| crystal | case | method | remark | result |
|---|---|---|---|---|
| bare MgO(100) surface | one impact of a neutral 5 eV H atom, incident along the normal, aimed at a point 0.1 Å from the highest Mg atom, on a line that passes 0.10 Å from Mg at the top and 0.09 Å from O 2.1 Å below the top, slab at 0 K, depths below the host's highest atom, negative above it | r2SCAN molecular dynamics | one trajectory, not a mean | projectile's kinetic energy 12.7 fs into the simulation 4.48 eV; projectile's kinetic energy 14.8 fs into the simulation 4.48 eV; projectile's kinetic energy 17 fs into the simulation 4.42 eV |
| monoclinic HfO2(-111) hydroxylated with 2.3 nm⁻² terminal OH and 2.3 nm⁻² bridging OH | one impact of a neutral 50 eV Ar atom, incident along the normal, aimed at a point 0.1 Å from the highest Hf atom, on a line that passes 1.78 Å from O 0.7 Å below the top and 0.10 Å from Hf 1.7 Å below the top, slab at 0 K, depths below the host's highest atom, negative above it | r2SCAN molecular dynamics | the pseudopotentials make the closest collision's repulsion too high; the total energy wasn't well conserved; one trajectory, not a mean | projectile's kinetic energy 26.7 fs into the simulation 12.12 eV; projectile's kinetic energy 34.1 fs into the simulation 20.90 eV; projectile's kinetic energy 40.5 fs into the simulation 21.23 eV; projectile's kinetic energy 46.9 fs into the simulation 21.28 eV |
| SiO2 α-quartz (0001) surface with 9.7 geminal SiOH per square nanometre after addition of 2.8 HF per square nanometre | one impact of a neutral 25 eV Ar atom, incident along the normal, aimed at a point 0.1 Å from the highest Si atom, on a line that passes 1.57 Å from H 1.6 Å above the top and 1.78 Å from O 1.6 Å above the top, slab at 0 K, at the moment of the greatest force on the projectile | r2SCAN molecular dynamics | the total energy wasn't well conserved; one trajectory, not a mean | kinetic energy of the projectile 10.23 eV |
| freestanding graphene | one impact of a neutral 50 eV Ar atom, θi = 75° from the normal, impact parameters b1 = 1.77 Å and b2 = 1.39 Å (both top-layer C), Ts = 0 K, depth = 0 at the topmost host atom, negative above | r2SCAN molecular dynamics | one trajectory, not a mean | projectile's kinetic energy 0.8 fs into the simulation 50.03 eV; projectile's kinetic energy 5 fs into the simulation 50.03 eV; projectile's kinetic energy 9.2 fs into the simulation 50.01 eV; projectile's kinetic energy 13.4 fs into the simulation 49.96 eV; projectile's kinetic energy 17.6 fs into the simulation 49.88 eV; projectile's kinetic energy 21.8 fs into the simulation 49.70 eV |
| Si(100)-(2×1) surface with all dimers doubly occupied by Cl (one per dimer atom) | one impact of a neutral 50 eV Ar atom, incident at 55° from the normal, on a line that passes 0.91 Å from Cl 1.9 Å above the top and 1.65 Å from Si 1.2 Å below the top, slab at 0 K, depths below the host's highest atom, negative above it | r2SCAN molecular dynamics | one trajectory, not a mean | projectile's kinetic energy 25.9 fs into the simulation 49.17 eV; projectile's kinetic energy 30.2 fs into the simulation 44.65 eV; projectile's kinetic energy 37 fs into the simulation 26.03 eV; projectile's kinetic energy 70.9 fs into the simulation 19.13 eV; projectile's kinetic energy 131.6 fs into the simulation 13.27 eV; projectile's kinetic energy 210.2 fs into the simulation 6.17 eV |
| initially bare TiN(100), after adding 8.4 O per nm² | one impact of a neutral 25 eV Ar atom, incident along the normal, on a line that passes 1.91 Å from O 0.2 Å above the top and 0.89 Å from N 2.0 Å below the top, slab at 0 K, depths below the host's highest atom, negative above it | r2SCAN molecular dynamics | one trajectory, not a mean | projectile's kinetic energy 39.2 fs into the simulation 6.17 eV; projectile's kinetic energy 129 fs into the simulation 0.79 eV; projectile's kinetic energy 208.9 fs into the simulation 1.31 eV; projectile's kinetic energy 258.9 fs into the simulation 1.32 eV; projectile's kinetic energy 334.5 fs into the simulation 1.34 eV |
| β-Si3N4(0001) surface with 6.0 OH/nm² and 6.0 NH/nm² | one impact of a neutral 25 eV Ar atom, polar angle 0°, incoming line 1.51 Å from H (1.1 Å above top) and 0.44 Å from H (0.5 Å above top), 0 K substrate, depths below the host's highest atom, negative above it | r2SCAN molecular dynamics | one trajectory, not a mean | projectile's kinetic energy 39.9 fs into the simulation 3.12 eV; projectile's kinetic energy 59.6 fs into the simulation 1.01 eV; projectile's kinetic energy 94 fs into the simulation 3.51 eV; projectile's kinetic energy 122.6 fs into the simulation 4.23 eV; projectile's kinetic energy 149.9 fs into the simulation 4.58 eV; projectile's kinetic energy 177.1 fs into the simulation 4.62 eV |
| initially bare Cu(111), after adding 9.1 Cl per nm² | one impact of a neutral 35 eV Ar atom, incident along the normal, aimed at a point 0.1 Å from the middle of the widest gap between the top atoms, on a line that passes 0.09 Å from Cu 0.5 Å below the top and 1.39 Å from Cu 2.5 Å below the top, slab at 0 K, depths below the host's highest atom, negative above it | r2SCAN molecular dynamics | one trajectory, not a mean | projectile's kinetic energy 1 fs into the simulation 35.06 eV; projectile's kinetic energy 6 fs into the simulation 35.02 eV; projectile's kinetic energy 11 fs into the simulation 34.82 eV; projectile's kinetic energy 16 fs into the simulation 33.79 eV; projectile's kinetic energy 21.4 fs into the simulation 20.90 eV; projectile's kinetic energy 23.9 fs into the simulation 5.60 eV |